[r²SCAN] Nb4Ru(11-20) (#166): work function Φ = 4.43 eV